In the lab, KF (Fm-3m) shows a zone-centre TO phonon of 191.1 cm⁻¹.
Task: estimate the PBE+D3 result for rocksalt KF.
Answer: TO phonon frequency at Γ 183 cm⁻¹

Task: estimate the r2SCAN meta-GGA result for inverse spinel CuFe2O4 (Imma).
Answer: cohesive energy per atom 4.91 eV per atom

Task: estimate the LAK result for Al2SiO4(OH)2 (Pnma).
Answer: rigidity modulus μ of the isotropic aggregate 114 GPa, orientation-averaged Young's modulus 279 GPa, ν_iso 0.222, elastic stiffness constant C11 364 GPa, elastic stiffness constant C12 86.8 GPa and elastic stiffness constant C13 125 GPa

Experiment gives AgCl (Fm-3m) a shear modulus of 8.1 GPa (rocksalt), a Young's modulus of 20 GPa, a Poisson's ratio of 0.4 (face centered cubic), a C11 of 60.1 GPa (NaCl type, single crystal, 298 K) and a C12 of 36 GPa (NaCl structure).
Q: What does vdW-DF2 give for rocksalt AgCl (Fm-3m, No. 225)?
A: The rigidity modulus μ of the isotropic aggregate is 7.96 GPa, the orientation-averaged Young's modulus is 22.3 GPa, the ν_iso is 0.402, the elastic stiffness constant C11 is 50.9 GPa, the elastic stiffness constant C12 is 31.6 GPa and the elastic stiffness constant C13 is 31.6 GPa.